DFT results

compound, symmetry, system, functional, remark, result
amorphous In-Ga-Zn oxide (In:Ga:Zn = 3:1:2), -, "O atom (of a hydroxyl; neighbours In at 2.27 Å (which has 6 O), In at 2.30 Å (5 O), In at 2.32 Å (6 O); H at 0.977 Å; 0.98 Å from the defect) at interstitial H (charge -1; as a hydroxyl; nearest metals In at 2.3 Å, In at 2.4 Å, In at 2.4 Å, In at 2.8 Å and In at 2.9 Å)", HSE06 ΔSCF on r²SCAN geometries, "a learned potential made the glass; it may ionize in a larger cell; metals trap two of the electrons, and in HSE06 such forms are almost never as stable as charge +1; without the cell's charged background, about 0.2 eV higher per unit of positive charge", core-electron binding energy shift ΔCEBE of O 1s from the O mean in the defect-free film 1.37 eV
reduced-density amorphous InGaZnO4 (ρ = 5.53 g cm⁻³), -, "O atom (neighbours Ga at 1.90 Å (which has 4 O), Ga at 1.95 Å (4 O), Ga at 1.98 Å (4 O); 2.73 Å from the defect) at an O vacancy holding one H (charge -1; as H on metal; the missing O was bonded to 1 Ga and 3 Zn; nearest metals Zn at 2.0 Å, Ga at 2.2 Å, Zn at 2.5 Å, Zn at 2.5 Å and Zn at 2.7 Å)", LAK ΔSCF on r²SCAN geometries, "not checked against measurements; a learned potential made the glass; it may ionize in a larger cell; metals trap two of the electrons, and in HSE06 such forms are almost never as stable as charge +1; without the cell's charged background, about 0.2 eV higher per unit of positive charge", core-electron binding energy shift ΔCEBE of O 1s from the O mean in the defect-free film 0.63 eV
monoclinic ZrO2, "P2_1/c, No. 14", "Ti substitutional on Zr, charge 0, atom: O with 3 Zr at 2.13 to 2.22 Å and 1 Ti at 2.33 Å, 2.3 Å from the defect", HSE06 ΔSCF on r²SCAN geometries, such values missed their lab check, O 1s XPS chemical shift vs. the equivalent site in the defect-free crystal -0.24 eV; O 1s core-level binding energy shift relative to the average over O sites in the perfect crystal 0.01 eV
amorphous InGaZnO_x (In/Ga/Zn molar ratio 1/4/1), -, O atom (of those within 4 Å) whose 1s level changes most at an O vacancy holding one H (charge -1; with two electrons trapped on metals), LAK ΔSCF on r²SCAN geometries, "not checked against measurements; a learned potential made the glass; without the cell's charged background, about 0.2 eV higher per unit of positive charge; some sites may ionize in a larger cell; some sites include a lasting rearrangement of the glass; most sites are probably less stable than at charge +1", "average O 1s binding energy shift of 6 sites with respect to the O average in the defect-free film -0.35 eV; O 1s core-level binding energy shift relative to the O average in the defect-free film (minimum over 6 sites) -0.70 eV; E_b(O 1s, highest of 6 sites) − E_b(O 1s, defect-free film mean) 0.27 eV"
SiO2 on Si(001) (model 2), -, "O atom (bonded to 2 Si at 1.62 to 1.63 Å with an angle of 149°; 3.3 Å from the defect's centre; 0.6 Å into the amorphous SiO2 from the interface) at a Si dangling bond (backed by three Si, a centre of the Pb family) (charge 0; spin moment 1 μB; 1.1 Å into the Si from the interface) in a stack", r²SCAN ΔSCF on HSE06 geometries, atoms' shifts narrowly missed their lab check; one small model of the interface; the mean of any spin-split line, O 1s CLS vs. mean BE inside defect-free a-SiO2 -1.05 eV
amorphous In-Ga-Zn oxide (In:Ga:Zn = 1:3:6), -, "O atom (neighbours Zn at 1.85 Å (which has 3 O), Zn at 1.97 Å (5 O), In at 2.08 Å (4 O); 2.81 Å from the defect) at an O vacancy holding one H (charge +1; as H on metal; the missing O was bonded to 1 In, 1 Ga and 2 Zn; nearest metals Ga at 1.9 Å, Zn at 2.0 Å, Zn at 2.4 Å, In at 2.8 Å and Zn at 3.6 Å)", HSE06 ΔSCF on r²SCAN geometries, "not checked against measurements; a learned potential made the glass; without the cell's charged background, about 0.2 eV higher per unit of positive charge", core-electron binding energy shift ΔCEBE of O 1s from the O mean in the defect-free film -0.43 eV
sinoite (Si2N2O), -, "Al–H defect pair (Al_Si–H_i), charge 0, atom: O with 1 Si at 1.59 Å and 1 Al at 1.70 Å, 1.7 Å from the defect", HSE06 ΔSCF on r²SCAN geometries, such values missed their lab check, O 1s binding energy shift with respect to the pristine bulk -0.95 eV
amorphous Ga-Zn-O with Ga:Zn = 5:1, -, "O atom (neighbours Ga at 1.85 Å (which has 4 O), Ga at 1.86 Å (4 O), Ga at 1.92 Å (4 O); 2.78 Å from the defect) at an O vacancy holding one H (charge +1; as H on metal; the missing O was bonded to 2 Ga and 2 Zn; nearest metals Ga at 1.9 Å, Zn at 2.0 Å, Zn at 2.3 Å, Ga at 2.4 Å and Ga at 3.2 Å)", r²SCAN ΔSCF, "not checked against measurements; a learned potential made the glass; without the cell's charged background, about 0.2 eV higher per unit of positive charge", core-electron binding energy shift ΔCEBE of O 1s from the O mean in the defect-free film 1.08 eV
m-phase HfO2(001) on an amorphous SiO2 layer, -, O atom (bonded to 2 Hf at 1.92 to 1.95 Å with an angle of 159°; 2.7 Å from the defect's centre; 0.7 Å into the monoclinic HfO2 from the interface) at an O vacancy with added 2 H (charge 0; 1.2 Å into the monoclinic HfO2 from the interface) in a stack, PBEsol ΔSCF on HSE06 geometries, atoms' shifts narrowly missed their lab check; one small model of the interface, "E_B(O 1s, with defect) − E_B(O 1s, same atom without defect) 0.18 eV; initial-state component of the O 1s CLS vs. the same atom in the defect-free cell 0.24 eV; ΔE_B^final(O 1s), screening term only, vs. the same atom without the defect -0.06 eV"
SiO2/4H-SiC stack with (0001) and (000-1) interfaces, -, O atom (bonded to 1 C at 1.48 Å and 1 Si at 1.69 Å with an angle of 120°; 5.1 Å from the defect's centre; 0.6 Å into the amorphous SiO2 from the interface at the C face (000-1) of 4H-SiC) at an O vacancy (charge 0; 1.7 Å into the amorphous SiO2 from the interface at the C face (000-1) of 4H-SiC) in a stack, r²SCAN ΔSCF on HSE06 geometries, atoms' shifts narrowly missed their lab check; one small model of the interface, O 1s CLS vs. mean BE inside defect-free a-SiO2 -0.60 eV
amorphous In-Zn oxide (In:Zn = 1:5), -, "O atom (neighbours Zn at 1.93 Å (which has 4 O), Zn at 2.00 Å (4 O), In at 2.10 Å (5 O), Zn at 2.16 Å (5 O); 2.53 Å from the defect) at an O vacancy (charge +2; the missing O was bonded to 3 In and 2 Zn; nearest metals In at 2.5 Å, In at 2.5 Å, Zn at 2.5 Å, In at 2.6 Å and Zn at 2.7 Å)", LAK ΔSCF on r²SCAN geometries, "not checked against measurements; a learned potential made the glass; without the cell's charged background, about 0.2 eV higher per unit of positive charge", core-electron binding energy shift ΔCEBE of O 1s from the O mean in the defect-free film 0.26 eV
amorphous In-Ga-Zn oxide (In:Ga:Zn = 10:1:1), -, "O atom (neighbours Ga at 2.05 Å (which has 6 O), In at 2.13 Å (6 O), In at 2.15 Å (5 O), In at 2.19 Å (6 O)), defect-free, quenched sample 3", r²SCAN ΔSCF, not checked against measurements; a learned potential made the glass, core-electron binding energy shift ΔCEBE of O 1s from the O mean in the defect-free film 0.37 eV
orthorhombic Hf0.5Zr0.5O2(100) on amorphous SiO2, -, O atom (bonded to 2 Zr at 2.10 to 2.20 Å and 2 Hf at 2.28 to 2.42 Å; 2.1 Å from the defect's centre; 2.5 Å into the orthorhombic Hf0.5Zr0.5O2 from the interface) at an O vacancy (charge +2; 3.0 Å into the orthorhombic Hf0.5Zr0.5O2 from the interface) in a stack, r²SCAN ΔSCF on HSE06 geometries, atoms' shifts narrowly missed their lab check; one small model of the interface; the alloy is an ordered stand-in, core-level O 1s binding-energy shift (relative to the mean line inside the orthorhombic Hf0.5Zr0.5O2 without the defect) 0.61 eV
a-HfO2 (6.7 OH/nm²), -, "O atom (bonded to C, and to Hf of the surface; accepting an H bond from O) of intact adsorbed acetylacetone (enol), surface coverage 0.84 nm⁻²", PBEsol ΔSCF on r²SCAN+rVV10 geometries, "not checked against measurements; one small patch, and a learned potential made the glass", core-level shift (CLS) of O 1s with respect to O bound to C in the free acetylacetone molecule -0.41 eV
amorphous In-Ga-O with In:Ga = 1:1, -, "O atom (neighbours Ga at 1.83 Å (which has 4 O), In at 2.14 Å (4 O), In at 2.17 Å (6 O); 2.18 Å from the defect) at an O vacancy (charge +2; the missing O was bonded to 1 In and 2 Ga; nearest metals Ga at 2.3 Å, Ga at 2.3 Å, Ga at 2.6 Å, Ga at 2.8 Å and In at 3.1 Å)", HSE06 ΔSCF on r²SCAN geometries, "not checked against measurements; a learned potential made the glass; without the cell's charged background, about 0.2 eV higher per unit of positive charge", core-electron binding energy shift ΔCEBE of O 1s from the O mean in the defect-free film 0.49 eV
hexagonal La2O3, "P-3m1, No. 164", "Sb substitutional on La, charge -2, on the O site with 4 La at 2.37 to 2.45 Å, atom: O with 5 La at 2.37 to 2.88 Å and 2 O at 2.89 to 3.00 Å, 3.0 Å from the defect", PBEsol ΔSCF on r²SCAN geometries, such values missed their lab check, O 1s XPS chemical shift vs. the equivalent site in the defect-free crystal -0.39 eV; O 1s core-level binding energy shift relative to the average over O sites in the perfect crystal -0.65 eV
amorphous InGaZnO_x (In/Ga/Zn molar ratio 4/1/1), -, "O atom (neighbours In at 2.16 Å (which has 6 O), In at 2.17 Å (6 O), In at 2.25 Å (5 O), In at 2.45 Å (6 O)), no defects, quench #3", LAK ΔSCF on r²SCAN geometries, not checked against measurements; a learned potential made the glass, core-electron binding energy shift ΔCEBE of O 1s from the O mean in the defect-free film -0.17 eV
hydroxylated α-Al2O3(0001) (15.3 bridging OH/nm²), -, "O atom (in CH3O3S; bonded to S, and to Al of the surface; accepting an H bond from O) of the adsorbed product of the step OH* + MeSO3H → O3SMe* + H2O, surface coverage 0.73 nm⁻²", HSE06 ΔSCF on r²SCAN+rVV10 geometries, not checked against measurements; the product may have lower forms, shift in oxygen 1s binding energy from that of oxygen bonded to sulfur in methanesulfonic acid vapor -1.90 eV
W(001)/o-Hf0.5Zr0.5O2/W(001) capacitor with an excess of 6.0 O/nm², -, "O atom (bonded to 1 Al at 1.80 Å, 1 W at 2.01 Å and 1 Zr at 2.20 Å; bonded to the added Al; 1.9 Å into the orthorhombic Hf0.5Zr0.5O2 from the electrode's outer plane that the polarization points towards) at Al on Zr's site (3.1 Å into the orthorhombic Hf0.5Zr0.5O2 from the electrode's outer plane that the polarization points towards) in a stack", r²SCAN ΔSCF, "atoms' shifts narrowly missed their lab check; one small model of the interface; the stack has a lower, rebuilt form; the shift's zero is unsure by a few tenths of an eV", core-level O 1s binding-energy shift (relative to the mean line 3 to 5.5 Å from the metal in the orthorhombic Hf0.5Zr0.5O2 without the defect) -0.50 eV
amorphous In-Ga-Zn oxide (In:Ga:Zn = 1:1:4), -, "O atom (neighbours Ga at 1.84 Å (which has 4 O), Zn at 1.91 Å (4 O), Zn at 1.94 Å (4 O)), defect-free, quenched sample 4", LAK ΔSCF on r²SCAN geometries, not checked against measurements; a learned potential made the glass, core-electron binding energy shift ΔCEBE of O 1s from the O mean in the defect-free film -0.21 eV
amorphous In-Zn-O with In:Zn = 1:1, -, "O atom (neighbours Zn at 1.94 Å (which has 3 O), Zn at 2.03 Å (4 O), Zn at 2.04 Å (4 O), In at 2.10 Å (5 O); 1.7 Å from the defect) at an O vacancy (charge +2; the missing O was bonded to 1 In and 3 Zn; nearest metals Zn at 2.0 Å, Zn at 2.2 Å, Zn at 2.5 Å, In at 2.6 Å and Zn at 3.4 Å)", LAK ΔSCF on r²SCAN geometries, "not checked against measurements; a learned potential made the glass; without the cell's charged background, about 0.2 eV higher per unit of positive charge", core-electron binding energy shift ΔCEBE of O 1s from the O mean in the defect-free film 1.25 eV
Ir(111) surface with a 1/4 ML (2×2) oxygen overlayer in fcc hollow sites, -, "O atom (in C2H5O; bonded to C, and to Ir of the surface) of reacted Si(OEt)4 (split into C6H15O3Si (on Ir and O) and C2H5O (on Ir)), surface coverage 0.98 nm⁻²", PBEsol ΔSCF on r²SCAN+rVV10 geometries, not checked against measurements; other products may be lower, "core-level O 1s binding-energy shift (relative to O bonded to C and Si in gaseous Si(OEt)4, after adding the adsorbate-free surface's work function) -2.08 eV"
beta-Ga2O3, -, "As substitutional on Ga, charge +2, on the Ga site with 4 O at 1.84 to 1.87 Å, atom: O with 1 As at 1.71 Å and 1 Ga at 2.12 Å, 1.7 Å from the defect", PBEsol ΔSCF on r²SCAN geometries, such values missed their lab check, O 1s XPS chemical shift vs. the equivalent site in the defect-free crystal 1.66 eV; O 1s core-level binding energy shift relative to the average over O sites in the perfect crystal 1.77 eV
SiO2/Si0.5Ge0.5(001) stack with the Si0.5Ge0.5 coherently strained to silicon, -, O atom (bonded to 2 Si at 1.59 to 1.64 Å with an angle of 155°; 2.7 Å from the defect's centre; 0.3 Å into the amorphous SiO2 from the interface) at an O vacancy with added N (charge -1; 0.1 Å into the Si0.5Ge0.5 from the interface) in a stack, r²SCAN ΔSCF on HSE06 geometries, atoms' shifts narrowly missed their lab check; one small model of the interface; the alloy is an ordered stand-in; includes a wider rearrangement of the stack; atoms move off their sites, O 1s CLS vs. mean BE inside defect-free a-SiO2 -1.63 eV